Calculated properties

According to r²SCAN, CaZrSiGeO7 (space group P1) (remark: doubtful: the cell and its end members may not have kept one structure) has a ΔH_mix relative to CaZrSi2O7 (C2) and CaZrGe2O7 (C2) of 2.070 meV atom⁻¹.